[LAK on r²SCAN geometries] amorphous Ga2O3 (a-Ga2O3), O atom (bonded to 3 Ga; to 2 Ga without the defect; 2.83 Å from the defect) at an O vacancy holding one H (charge -1; as H on metal; the missing O was bonded to 4 Ga; nearest metals Ga at 1.9 Å, Ga at 2.1 Å, Ga at 2.2 Å, Ga at 2.3 Å and Ga at 3.2 Å) (remark: such values missed their lab check; a learned potential made the glass; metals trap two of the electrons, and in HSE06 such forms are almost never as stable as charge +1): ¹⁷O NMR quadrupolar coupling parameter C_Q = 5.14 MHz
[HSE06 on r²SCAN geometries] amorphous InGaZnO4 (a-InGaZnO4), O atom (bonded to 3 In and 1 Zn at 2.00 to 2.20 Å), quenched, defect-free, sample ID 2 (remark: such values missed their lab check; a learned potential made the glass): ¹⁷O NMR quadrupolar coupling parameter C_Q = -1.71 MHz
[HSE06 on r²SCAN geometries] amorphous 1:4:1 indium-gallium-zinc oxide, O atom (bonded to 3 Ga; 3.26 Å from the defect) at an O vacancy holding one H (charge -1; as H on metal; the missing O was bonded to 3 Ga; nearest metals Ga at 1.5 Å, Ga at 1.6 Å, Ga at 2.1 Å, Ga at 2.7 Å and Ga at 3.4 Å) (remark: such values missed their lab check; a learned potential made the glass; metals trap two of the electrons, and in HSE06 such forms are almost never as stable as charge +1): ¹⁷O NMR quadrupolar coupling parameter C_Q = 5.56 MHz
[r²SCAN] amorphous 5:1:3 indium-gallium-zinc oxide, O atom (bonded to 2 In and 2 Zn; 3.77 Å from the defect) at an O vacancy holding one H (charge +1; as H on metal; the missing O was bonded to 1 Ga and 2 Zn; nearest metals Ga at 1.9 Å, Zn at 2.0 Å, Zn at 2.3 Å, In at 3.0 Å and Ga at 3.4 Å) (remark: such values missed their lab check; a learned potential made the glass): ¹⁷O NMR quadrupolar coupling parameter C_Q = -3.32 MHz, electric-field-gradient (EFG) asymmetry η = 0.89
[LAK on r²SCAN geometries] amorphous In-Ga-Zn oxide (In:Ga:Zn = 3:1:2), O atom (bonded to 3 In and 1 Zn; 2.47 Å from the defect) at interstitial H (charge -1; as H on metal; nearest metals Ga at 1.7 Å, In at 1.9 Å, Zn at 2.2 Å, Ga at 3.0 Å and In at 3.4 Å) (remark: such values missed their lab check; a learned potential made the glass; the structure isn't a minimum in HSE06; usually not the lowest form at this charge): ¹⁷O NMR quadrupolar coupling parameter C_Q = -1.18 MHz
[r²SCAN with semicore states] amorphous In-Ga oxide (In:Ga = 3:1), O atom (bonded to 3 Ga at 1.85 to 2.14 Å), defect-free, quenched sample 4 (remark: such values missed their lab check; a learned potential made the glass): ¹⁷O NMR quadrupolar coupling parameter C_Q = 3.97 MHz
[r²SCAN] amorphous In-Ga-Zn oxide (In:Ga:Zn = 1:2:1), O atom (bonded to 2 In and 1 Ga at 1.83 to 2.14 Å), defect-free, quenched sample 4 (remark: such values missed their lab check; a learned potential made the glass): ¹⁷O NMR quadrupolar coupling parameter C_Q = 6.13 MHz, electric-field-gradient (EFG) asymmetry η = 0.56
[HSE06 on r²SCAN geometries] In-Zn-O in the amorphous phase (In:Zn at. ratio 1:1), O atom (bonded to 2 In and 2 Zn; 3.24 Å from the defect) at an O vacancy (charge 0; the missing O was bonded to 3 In and 1 Zn; nearest metals In at 2.0 Å, In at 2.4 Å, Zn at 2.6 Å, In at 2.8 Å and Zn at 3.4 Å) (remark: such values missed their lab check; a learned potential made the glass): ¹⁷O NMR quadrupolar coupling parameter C_Q = 2.29 MHz
[LAK on r²SCAN geometries] In-Ga-O in the amorphous phase (In:Ga at. ratio 1:2), O atom (bonded to 3 In and 1 Ga at 2.10 to 2.23 Å), quenched, defect-free, sample ID 1 (remark: such values missed their lab check; a learned potential made the glass): ¹⁷O NMR quadrupolar coupling parameter C_Q = -1.59 MHz
[LAK on r²SCAN geometries] amorphous In-Ga-Zn oxide (In:Ga:Zn = 10:1:1), O atom (bonded to 2 In, 1 Ga and 1 Zn at 1.88 to 2.22 Å), defect-free, quenched sample 4 (remark: such values missed their lab check; a learned potential made the glass): ¹⁷O NMR quadrupolar coupling parameter C_Q = -2.52 MHz
[HSE06 on r²SCAN geometries] In-Zn-O in the amorphous phase (In:Zn at. ratio 1:5), O atom (bonded to 1 In and 3 Zn at 1.92 to 2.16 Å), quenched, defect-free, sample ID 2 (remark: such values missed their lab check; a learned potential made the glass): ¹⁷O NMR quadrupolar coupling parameter C_Q = 2.58 MHz
[r²SCAN] amorphous In-Ga-Zn oxide (In:Ga:Zn = 4:1:1), O atom (bonded to 3 In and 1 Zn at 1.96 to 2.22 Å), defect-free, quenched sample 2 (remark: such values missed their lab check; a learned potential made the glass): ¹⁷O NMR quadrupolar coupling parameter C_Q = 1.80 MHz, electric-field-gradient (EFG) asymmetry η = 0.62
[r²SCAN] amorphous 1:1:2 indium-gallium-zinc oxide, O atom (bonded to 1 In, 1 Ga and 1 Zn; to 2 In and 1 Ga without the defect; 2.94 Å from the defect) at an O vacancy holding one H (charge -1; as H on metal; the missing O was bonded to 3 In and 1 Zn; nearest metals Zn at 1.9 Å, In at 2.2 Å, In at 2.6 Å, In at 3.1 Å and Zn at 3.7 Å) (remark: such values missed their lab check; a learned potential made the glass; metals trap two of the electrons, and in HSE06 such forms are almost never as stable as charge +1; includes a lasting rearrangement of the glass): ¹⁷O NMR quadrupolar coupling parameter C_Q = 4.61 MHz, electric-field-gradient (EFG) asymmetry η = 0.41
[LAK on r²SCAN geometries] amorphous 1:3:6 indium-gallium-zinc oxide, O atom (bonded to 1 In, 1 Ga and 1 Zn; 1.74 Å from the defect) at interstitial H (charge +1; as a hydroxyl; nearest metals Ga at 2.3 Å, Zn at 2.5 Å, In at 2.6 Å, In at 2.9 Å and Ga at 2.9 Å) (remark: such values missed their lab check; a learned potential made the glass; the sign means little, as η is near 1): ¹⁷O NMR quadrupolar coupling parameter C_Q = 4.20 MHz
[HSE06 on r²SCAN geometries] amorphous In-Ga-Zn oxide (In:Ga:Zn = 5:1:6), O atom (bonded to 1 In and 3 Zn; 3.51 Å from the defect) at an O vacancy holding one H (charge -1; as H on metal; the missing O was bonded to 1 In, 1 Ga and 2 Zn; nearest metals Zn at 1.9 Å, Ga at 1.9 Å, In at 2.2 Å, Zn at 2.3 Å and Zn at 3.4 Å) (remark: such values missed their lab check; a learned potential made the glass; it may ionize in a larger cell; metals trap two of the electrons, and in HSE06 such forms are almost never as stable as charge +1): ¹⁷O NMR quadrupolar coupling parameter C_Q = -1.09 MHz
[HSE06 on r²SCAN geometries] In-Zn-O in the amorphous phase (In:Zn at. ratio 1:2), O atom (bonded to 1 In and 3 Zn; 3.92 Å from the defect) at interstitial H (charge +1; as a hydroxyl; nearest metals Zn at 2.5 Å, Zn at 2.6 Å, In at 2.6 Å, In at 2.6 Å and Zn at 2.8 Å) (remark: such values missed their lab check; a learned potential made the glass): ¹⁷O NMR quadrupolar coupling parameter C_Q = 1.80 MHz
[r²SCAN] amorphous In-Ga-Zn oxide (In:Ga:Zn = 2:1:1), O atom (bonded to 2 In and 1 Ga; to 2 In and 2 Ga without the defect; 2.60 Å from the defect) at an O vacancy holding two H (charge 0; as two H on metals; the missing O was bonded to 1 In, 1 Ga and 1 Zn; nearest metals Zn at 1.5 Å, Ga at 2.0 Å, In at 2.2 Å, Ga at 2.8 Å and Zn at 3.7 Å) (remark: such values missed their lab check; a learned potential made the glass; the sign means little, as η is near 1): ¹⁷O NMR quadrupolar coupling parameter C_Q = -4.09 MHz, electric-field-gradient (EFG) asymmetry η = 0.96
[LAK on r²SCAN geometries] amorphous 1:3:2 indium-gallium-zinc oxide, O atom (bonded to 2 Ga and 1 Zn at 1.82 to 2.00 Å), quenched, defect-free, sample ID 3 (remark: such values missed their lab check; a learned potential made the glass): ¹⁷O NMR quadrupolar coupling parameter C_Q = 4.39 MHz
[r²SCAN] Ga-Zn-O in the amorphous phase (Ga:Zn at. ratio 5:1), O atom (bonded to 2 Ga; 3.70 Å from the defect) at an O vacancy (charge +2; the missing O was bonded to 1 Ga and 2 Zn; nearest metals Ga at 2.3 Å, Zn at 2.9 Å, Ga at 2.9 Å, Zn at 2.9 Å and Ga at 3.3 Å) (remark: such values missed their lab check; a learned potential made the glass): ¹⁷O NMR quadrupolar coupling parameter C_Q = 5.28 MHz, electric-field-gradient (EFG) asymmetry η = 0.69
[r²SCAN] amorphous In-Ga-Zn oxide (In:Ga:Zn = 2:1:3), O atom (bonded to 2 In and 2 Zn; 3.39 Å from the defect) at interstitial H (charge -1; as H on metal; nearest metals Zn at 1.7 Å, In at 2.0 Å, Zn at 3.0 Å, In at 3.0 Å and Zn at 3.5 Å) (remark: such values missed their lab check; a learned potential made the glass; usually not the lowest form at this charge): ¹⁷O NMR quadrupolar coupling parameter C_Q = 2.62 MHz, electric-field-gradient (EFG) asymmetry η = 0.30
[LAK on r²SCAN geometries] amorphous 2:2:1 indium-gallium-zinc oxide, O atom (neighbours Ga at 1.80 Å (which has 4 O), Ga at 1.80 Å (4 O); 2.92 Å from the defect) at interstitial H (charge -1; as H on metal; nearest metals Ga at 1.7 Å, Zn at 1.8 Å, Zn at 2.7 Å, Ga at 3.0 Å and Ga at 3.1 Å) (remark: such values missed their lab check; a learned potential made the glass; usually not the lowest form at this charge; the sign means little, as η is near 1): ¹⁷O NMR quadrupolar coupling parameter C_Q = 4.97 MHz, electric-field-gradient (EFG) asymmetry η = 0.95
[r²SCAN] Ga-Zn-O in the amorphous phase (Ga:Zn at. ratio 1:5), O atom (bonded to 1 Ga and 3 Zn at 1.88 to 2.11 Å), quenched, defect-free, sample ID 2 (remark: such values missed their lab check; a learned potential made the glass): ¹⁷O NMR quadrupolar coupling parameter C_Q = 2.34 MHz, electric-field-gradient (EFG) asymmetry η = 0.74
[r²SCAN with semicore states] amorphous In-Ga-Zn oxide (In:Ga:Zn = 2:1:2), O atom (bonded to 2 In and 2 Zn at 2.07 to 2.16 Å), defect-free, quenched sample 1 (remark: such values missed their lab check; a learned potential made the glass): ¹⁷O NMR quadrupolar coupling parameter C_Q = -1.65 MHz